Ce₂Ru₂Pb [Cmmm, #65]
functional: DFT (r2SCAN)
PDOS(EF) of cerium 5d orbitals per eV per atom of Ce: 0.47
PDOS(EF) of cerium 4f orbitals per eV per atom of Ce: 0.66
PDOS(EF) of ruthenium 4d orbitals per eV per atom of Ru: 0.24
PDOS(EF) of lead 6s orbitals per eV per atom of Pb: 0.007
PDOS(EF) of lead 6p orbitals per eV per atom of Pb: 0.41